| Crystal | Case | Theory | Length of its Si-Si bond to the surface (before the kick) [Å] | Length of its Si-Ge bond to the surface (before the kick) [Å] | Length of its Si-O bond to the surface (before the kick) [Å] | Si-H bond length within the group (before the kick) [Å] | Total Bader charge of the group (before the kick) [e] | Mean Bader charge of the O bonded to it (before the kick) [e] |
|---|---|---|---|---|---|---|---|---|
| 2×1 reconstructed Si0.5Ge0.5(100) surface, each dimer atom bearing one H, with O added at a density of 0.8 per square nanometre | recoil ejection of SiH from the surface, kick along the outward normal to the group SiH as a whole, which has 1 Si-Si, 1 Si-Ge and 1 Si-O bonds to the surface and whose Si lies 1.38 Å below the highest atom, 1.22 nm² cell at 0 K | DFT (r2SCAN) | 2.34 | 2.45 | 1.65 | 1.49 | 0.92 | -1.64 |